crystal, symmetry, theory, C13 [GPa], C33 [GPa], C44 [GPa], largest single-site spin moment (m_max) [Bohr magnetons], isotropic Poisson ratio (VRH), "speed of sound (longitudinal, polycrystalline) [km/s]"
Hf2TiGa2, P4/mbm, PBEsol, 98.00, 180.0, 114.1, 0.491, 0.240, 4.885